compound, symmetry, system, method, remark, result
2H-MoS2, P63/mmc, holes, r²SCAN + SOC, "The undoped crystal's own electrons and holes change the coefficient by 10 μV/K or more up to 10¹⁸ per cm³ at 900 K, and the second set's often at heavier doping and lower temperature too. Those values hang on the gap, and on giving electrons and holes the same relaxation time. r2SCAN usually makes a gap too narrow. HSE06 gives these bands a gap of 1.46 eV", thermopower at 900 K for a doping level of 1e+18 cm⁻³ 461 μV K⁻¹; thermopower at 900 K for a doping level of 1e+19 cm⁻³ 401 μV K⁻¹; thermopower at 900 K for a doping level of 1e+20 cm⁻³ 213 μV K⁻¹; thermopower at 900 K for a doping level of 1e+21 cm⁻³ 75 μV K⁻¹
InZn2AsO6, #15, holes in the valence band, HSE06 + SOC, -, thermopower at 900 K for a doping level of 1e+18 cm⁻³ 880 μV K⁻¹; thermopower at 900 K for a doping level of 1e+19 cm⁻³ 682 μV K⁻¹; thermopower at 900 K for a doping level of 1e+20 cm⁻³ 484 μV K⁻¹; thermopower at 900 K for a doping level of 1e+21 cm⁻³ 289 μV K⁻¹
PdRuHf2Sb2, #122, holes in the valence band, HSE06 + SOC, -, thermopower at 900 K for a doping level of 1e+18 cm⁻³ 674 μV K⁻¹; thermopower at 900 K for a doping level of 1e+19 cm⁻³ 508 μV K⁻¹; thermopower at 900 K for a doping level of 1e+20 cm⁻³ 314 μV K⁻¹; thermopower at 900 K for a doping level of 1e+21 cm⁻³ 146 μV K⁻¹
HfSn(PO4)2, C2/m, electrons, HSE06 + SOC, -, thermopower at 900 K for a doping level of 1e+18 cm⁻³ -794 μV K⁻¹; thermopower at 900 K for a doping level of 1e+19 cm⁻³ -596 μV K⁻¹; thermopower at 900 K for a doping level of 1e+20 cm⁻³ -397 μV K⁻¹; thermopower at 900 K for a doping level of 1e+21 cm⁻³ -195 μV K⁻¹
Ir2CaGe2, #139, holes in the valence band, r²SCAN + SOC, "The undoped crystal's own electrons and holes change the coefficient by 10 μV/K or more up to 10²¹ per cm³ at 300 K, up to 10²¹ at 600 K and up to 10²¹ at 900 K, and the second set's often at heavier doping and lower temperature too. Those values, of which some even have their sign reversed, hang on the overlap, and on giving electrons and holes the same relaxation time", thermopower at 900 K for a doping level of 1e+18 cm⁻³ -2 μV K⁻¹; thermopower at 900 K for a doping level of 1e+19 cm⁻³ -2 μV K⁻¹; thermopower at 900 K for a doping level of 1e+20 cm⁻³ -2 μV K⁻¹; thermopower at 900 K for a doping level of 1e+21 cm⁻³ -3 μV K⁻¹
ScAg5F8, #5, CB electrons, r²SCAN + SOC, -, thermopower at 900 K for a doping level of 1e+18 cm⁻³ -555 μV K⁻¹; thermopower at 900 K for a doping level of 1e+19 cm⁻³ -360 μV K⁻¹; thermopower at 900 K for a doping level of 1e+20 cm⁻³ -174 μV K⁻¹
CaLaAl3O7, P21, holes, HSE06 + SOC, "The holes are so heavy that they may hop rather than move in bands, which the calculation assumes", thermopower at 900 K for a doping level of 1e+18 cm⁻³ 833 μV K⁻¹; thermopower at 900 K for a doping level of 1e+19 cm⁻³ 634 μV K⁻¹; thermopower at 900 K for a doping level of 1e+20 cm⁻³ 436 μV K⁻¹; thermopower at 900 K for a doping level of 1e+21 cm⁻³ 240 μV K⁻¹
AlSiS, #166, holes in the valence band, HSE06 + SOC, -, thermopower at 900 K for a doping level of 1e+18 cm⁻³ 620 μV K⁻¹; thermopower at 900 K for a doping level of 1e+19 cm⁻³ 422 μV K⁻¹; thermopower at 900 K for a doping level of 1e+20 cm⁻³ 224 μV K⁻¹; thermopower at 900 K for a doping level of 1e+21 cm⁻³ 51 μV K⁻¹
ThBa3Se7, #44, CB electrons, r²SCAN + SOC, "The undoped crystal's own electrons and holes change the coefficient by 10 μV/K or more up to 10¹⁸ per cm³ at 900 K, and the second set's often at heavier doping and lower temperature too. Those values hang on the gap, and on giving electrons and holes the same relaxation time. r2SCAN usually makes a gap too narrow. HSE06 gives these bands a gap of 1.72 eV", thermopower at 900 K for a doping level of 1e+18 cm⁻³ -623 μV K⁻¹; thermopower at 900 K for a doping level of 1e+19 cm⁻³ -438 μV K⁻¹; thermopower at 900 K for a doping level of 1e+20 cm⁻³ -241 μV K⁻¹; thermopower at 900 K for a doping level of 1e+21 cm⁻³ -49 μV K⁻¹
3R-InCuO2, -, holes in the valence band, r²SCAN + SOC, "The undoped crystal's own electrons and holes change the coefficient by 10 μV/K or more up to 10¹⁹ per cm³ at 600 K and up to 10²⁰ at 900 K, and the second set's often at heavier doping and lower temperature too. Those values, of which some even have their sign reversed, hang on the gap, and on giving electrons and holes the same relaxation time. r2SCAN usually makes a gap too narrow. HSE06 gives these bands a gap of 1.68 eV", thermopower at 900 K for a doping level of 1e+18 cm⁻³ -190 μV K⁻¹; thermopower at 900 K for a doping level of 1e+19 cm⁻³ 94 μV K⁻¹; thermopower at 900 K for a doping level of 1e+20 cm⁻³ 460 μV K⁻¹; thermopower at 900 K for a doping level of 1e+21 cm⁻³ 277 μV K⁻¹
Sr2GeSe4, Ama2, holes, HSE06 + SOC, -, thermopower at 900 K for a doping level of 1e+18 cm⁻³ 735 μV K⁻¹; thermopower at 900 K for a doping level of 1e+19 cm⁻³ 537 μV K⁻¹; thermopower at 900 K for a doping level of 1e+20 cm⁻³ 340 μV K⁻¹; thermopower at 900 K for a doping level of 1e+21 cm⁻³ 152 μV K⁻¹
HgMg3S4, #215, holes in the valence band, HSE06 + SOC, -, thermopower at 900 K for a doping level of 1e+18 cm⁻³ 823 μV K⁻¹; thermopower at 900 K for a doping level of 1e+19 cm⁻³ 625 μV K⁻¹; thermopower at 900 K for a doping level of 1e+20 cm⁻³ 427 μV K⁻¹; thermopower at 900 K for a doping level of 1e+21 cm⁻³ 233 μV K⁻¹
AsSeS, #12, holes in the valence band, HSE06 + SOC, -, thermopower at 900 K for a doping level of 1e+18 cm⁻³ 37 μV K⁻¹; thermopower at 900 K for a doping level of 1e+19 cm⁻³ 480 μV K⁻¹; thermopower at 900 K for a doping level of 1e+20 cm⁻³ 361 μV K⁻¹; thermopower at 900 K for a doping level of 1e+21 cm⁻³ 173 μV K⁻¹
Li2NaBP2O8, #2, CB electrons, r²SCAN + SOC, -, thermopower at 900 K for a doping level of 1e+18 cm⁻³ -565 μV K⁻¹; thermopower at 900 K for a doping level of 1e+19 cm⁻³ -368 μV K⁻¹; thermopower at 900 K for a doping level of 1e+20 cm⁻³ -182 μV K⁻¹
BaGa2Se4, Cccm, holes, HSE06 + SOC, -, thermopower at 900 K for a doping level of 1e+18 cm⁻³ 701 μV K⁻¹; thermopower at 900 K for a doping level of 1e+19 cm⁻³ 503 μV K⁻¹; thermopower at 900 K for a doping level of 1e+20 cm⁻³ 309 μV K⁻¹; thermopower at 900 K for a doping level of 1e+21 cm⁻³ 128 μV K⁻¹
Zn5Te4S, #44, CB electrons, r²SCAN + SOC, -, thermopower at 900 K for a doping level of 1e+18 cm⁻³ -412 μV K⁻¹; thermopower at 900 K for a doping level of 1e+19 cm⁻³ -227 μV K⁻¹; thermopower at 900 K for a doping level of 1e+20 cm⁻³ -115 μV K⁻¹
SrAlO4B, #56, CB electrons, r²SCAN + SOC, -, thermopower at 900 K for a doping level of 1e+18 cm⁻³ -552 μV K⁻¹; thermopower at 900 K for a doping level of 1e+19 cm⁻³ -355 μV K⁻¹; thermopower at 900 K for a doping level of 1e+20 cm⁻³ -170 μV K⁻¹
V2Ca2O7, #12, holes in the valence band, HSE06 + SOC, -, thermopower at 900 K for a doping level of 1e+18 cm⁻³ 859 μV K⁻¹; thermopower at 900 K for a doping level of 1e+19 cm⁻³ 661 μV K⁻¹; thermopower at 900 K for a doping level of 1e+20 cm⁻³ 463 μV K⁻¹; thermopower at 900 K for a doping level of 1e+21 cm⁻³ 266 μV K⁻¹
In2Te5, C2/m, electrons, r²SCAN + SOC, "The undoped crystal's own electrons and holes change the coefficient by 10 μV/K or more up to 10¹⁸ per cm³ at 900 K, and the second set's often at heavier doping and lower temperature too. Those values hang on the gap, and on giving electrons and holes the same relaxation time. r2SCAN usually makes a gap too narrow. HSE06 gives these bands a gap of 1.07 eV", thermopower at 900 K for a doping level of 1e+18 cm⁻³ -398 μV K⁻¹; thermopower at 900 K for a doping level of 1e+19 cm⁻³ -388 μV K⁻¹; thermopower at 900 K for a doping level of 1e+20 cm⁻³ -212 μV K⁻¹; thermopower at 900 K for a doping level of 1e+21 cm⁻³ -82 μV K⁻¹
MoNb2O8, #1, CB electrons, r²SCAN + SOC, -, thermopower at 900 K for a doping level of 1e+18 cm⁻³ -725 μV K⁻¹; thermopower at 900 K for a doping level of 1e+19 cm⁻³ -527 μV K⁻¹; thermopower at 900 K for a doping level of 1e+20 cm⁻³ -334 μV K⁻¹; thermopower at 900 K for a doping level of 1e+21 cm⁻³ -178 μV K⁻¹
Mo2AgYO8, #12, CB electrons, r²SCAN + SOC, -, thermopower at 900 K for a doping level of 1e+18 cm⁻³ -790 μV K⁻¹; thermopower at 900 K for a doping level of 1e+19 cm⁻³ -592 μV K⁻¹; thermopower at 900 K for a doping level of 1e+20 cm⁻³ -394 μV K⁻¹; thermopower at 900 K for a doping level of 1e+21 cm⁻³ -199 μV K⁻¹
CsHS2O7, #2, CB electrons, r²SCAN + SOC, -, thermopower at 900 K for a doping level of 1e+18 cm⁻³ -569 μV K⁻¹; thermopower at 900 K for a doping level of 1e+19 cm⁻³ -372 μV K⁻¹; thermopower at 900 K for a doping level of 1e+20 cm⁻³ -185 μV K⁻¹
Sc2VO8As, #119, holes in the valence band, r²SCAN + SOC, -, thermopower at 900 K for a doping level of 1e+18 cm⁻³ 846 μV K⁻¹; thermopower at 900 K for a doping level of 1e+19 cm⁻³ 648 μV K⁻¹; thermopower at 900 K for a doping level of 1e+20 cm⁻³ 451 μV K⁻¹; thermopower at 900 K for a doping level of 1e+21 cm⁻³ 260 μV K⁻¹
PtRb3H5, #127, CB electrons, r²SCAN + SOC, -, thermopower at 900 K for a doping level of 1e+18 cm⁻³ -737 μV K⁻¹; thermopower at 900 K for a doping level of 1e+19 cm⁻³ -538 μV K⁻¹; thermopower at 900 K for a doping level of 1e+20 cm⁻³ -340 μV K⁻¹; thermopower at 900 K for a doping level of 1e+21 cm⁻³ -143 μV K⁻¹
In6TeO12, R-3, holes, r²SCAN + SOC, "The holes are so heavy that they may hop rather than move in bands, which the calculation assumes", thermopower at 900 K for a doping level of 1e+18 cm⁻³ 920 μV K⁻¹; thermopower at 900 K for a doping level of 1e+19 cm⁻³ 722 μV K⁻¹; thermopower at 900 K for a doping level of 1e+20 cm⁻³ 524 μV K⁻¹; thermopower at 900 K for a doping level of 1e+21 cm⁻³ 326 μV K⁻¹
KPrPdO3, C2/m, electrons, r²SCAN + SOC, "The undoped crystal's own electrons and holes change the coefficient by 10 μV/K or more up to 10¹⁸ per cm³ at 600 K and up to 10¹⁹ at 900 K, and the second set's often at heavier doping and lower temperature too. Those values hang on the gap, and on giving electrons and holes the same relaxation time. r2SCAN usually makes a gap too narrow. In the DFT code and without spin-orbit coupling, HSE06 gives these bands a gap of 2.33 eV", thermopower at 900 K for a doping level of 1e+18 cm⁻³ -406 μV K⁻¹; thermopower at 900 K for a doping level of 1e+19 cm⁻³ -459 μV K⁻¹; thermopower at 900 K for a doping level of 1e+20 cm⁻³ -313 μV K⁻¹; thermopower at 900 K for a doping level of 1e+21 cm⁻³ -122 μV K⁻¹
La2SiO5, C2/c, electrons, HSE06 + SOC, -, thermopower at 900 K for a doping level of 1e+18 cm⁻³ -588 μV K⁻¹; thermopower at 900 K for a doping level of 1e+19 cm⁻³ -390 μV K⁻¹; thermopower at 900 K for a doping level of 1e+20 cm⁻³ -198 μV K⁻¹; thermopower at 900 K for a doping level of 1e+21 cm⁻³ -22 μV K⁻¹
SnGaF5, #15, holes in the valence band, HSE06 + SOC, -, thermopower at 900 K for a doping level of 1e+18 cm⁻³ 825 μV K⁻¹; thermopower at 900 K for a doping level of 1e+19 cm⁻³ 627 μV K⁻¹; thermopower at 900 K for a doping level of 1e+20 cm⁻³ 428 μV K⁻¹; thermopower at 900 K for a doping level of 1e+21 cm⁻³ 226 μV K⁻¹
YbCsBr3, #221, CB electrons, HSE06 + SOC, -, thermopower at 900 K for a doping level of 1e+18 cm⁻³ -492 μV K⁻¹; thermopower at 900 K for a doping level of 1e+19 cm⁻³ -297 μV K⁻¹; thermopower at 900 K for a doping level of 1e+20 cm⁻³ -130 μV K⁻¹
2H-LiNbS2, P63/mmc, holes, HSE06 + SOC, -, thermopower at 900 K for a doping level of 1e+18 cm⁻³ 549 μV K⁻¹; thermopower at 900 K for a doping level of 1e+19 cm⁻³ 367 μV K⁻¹; thermopower at 900 K for a doping level of 1e+20 cm⁻³ 187 μV K⁻¹; thermopower at 900 K for a doping level of 1e+21 cm⁻³ 92 μV K⁻¹
La3GaO6, Cmc21, electrons, HSE06 + SOC, -, thermopower at 900 K for a doping level of 1e+18 cm⁻³ -567 μV K⁻¹; thermopower at 900 K for a doping level of 1e+19 cm⁻³ -370 μV K⁻¹; thermopower at 900 K for a doping level of 1e+20 cm⁻³ -185 μV K⁻¹; thermopower at 900 K for a doping level of 1e+21 cm⁻³ -62 μV K⁻¹
Sn2Be2As3P, #5, holes in the valence band, HSE06 + SOC, -, thermopower at 900 K for a doping level of 1e+18 cm⁻³ 598 μV K⁻¹; thermopower at 900 K for a doping level of 1e+19 cm⁻³ 404 μV K⁻¹; thermopower at 900 K for a doping level of 1e+20 cm⁻³ 225 μV K⁻¹; thermopower at 900 K for a doping level of 1e+21 cm⁻³ 95 μV K⁻¹